{"formula": "Ir2 La1 Ta2", "sg": "No. 139", "xc": "GAM", "density of states within about 0.4 eV of the Fermi energy [states/eV per atom]": 0.703}
{"formula": "(100)-oriented Pt7 Si2 Zr1 surface", "sg": "No. 139", "case": "6.0 Å thin film", "xc": "r2SCAN", "average nearest-neighbor distance [angstrom]": 2.504, "geometric slab thickness excluding atomic radii [angstrom]": 4.018, "minimum interatomic distance [angstrom]": 2.414}
{"formula": "(100)-oriented Ba1 Pt4 Si4 surface", "sg": "No. 87", "case": "4.2 Å thin film", "xc": "HSE06", "remark": "doubtful: it includes the strain energy of another functional's geometry", "surface energy γ [J m-2]": 1.2}
{"formula": "(110)-oriented Se4 V5 surface", "sg": "No. 87", "case": "19.5 Å thin film", "xc": "HSE06", "WF [eV]": 4.0}